{"formula": "Ir1 O2", "sg": "P4_2/mnm, no. 136", "case": "interstitial magnesium (Mg_i) diffusion", "xc": "optB86b-vdW on r²SCAN geometries", "remark": "not checked against measurements; a structure wasn't relaxed in its final electronic state", "highest saddle-point energy along the Mg diffusion path relative to bulk Mg [eV]": -0.44}
{"formula": "Hf", "sg": "P6_3/mmc, no. 194", "case": "interstitial lithium (Li_i) diffusion", "xc": "RPBE on r²SCAN geometries", "remark": "not checked against measurements", "highest saddle-point energy along the Li diffusion path relative to bulk Li [eV]": 2.99}
{"formula": "B2 Ti1", "sg": "P6/mmm, no. 191", "case": "interstitial manganese (Mn_i) diffusion", "xc": "PBEsol on r²SCAN geometries", "remark": "not checked against measurements; may not be converged with the cell's size", "highest saddle-point energy along the Mn diffusion path relative to bulk Mn [eV]": 8.62}
{"formula": "Ta", "sg": "Im-3m, no. 229", "case": "interstitial zinc (Zn_i) diffusion", "xc": "DFT (r2SCAN)", "remark": "not checked against measurements", "highest saddle-point energy along the Zn diffusion path relative to bulk Zn [eV]": 3.96}
{"formula": "B2 Hf1", "sg": "P6/mmm, no. 191", "case": "interstitial tungsten (W_i) diffusion", "xc": "RPBE on r²SCAN geometries", "remark": "not checked against measurements; may not be converged with the cell's size; a lower path may be missing", "highest saddle-point energy along the W diffusion path relative to bulk W [eV]": 15.39}
{"formula": "B2 Zr1", "sg": "P6/mmm, no. 191", "case": "interstitial iridium (Ir_i) diffusion", "xc": "DFT (r2SCAN)", "remark": "not checked against measurements; may not be converged with the cell's size", "highest saddle-point energy along the Ir diffusion path relative to bulk Ir [eV]": 11.27}
{"formula": "Mo1 Si2", "sg": "I4/mmm, no. 139", "case": "interstitial rhenium (Re_i) diffusion", "xc": "optB86b-vdW on r²SCAN geometries", "remark": "not checked against measurements; may not be converged with the cell's size", "highest saddle-point energy along the Re diffusion path relative to bulk Re [eV]": 8.48}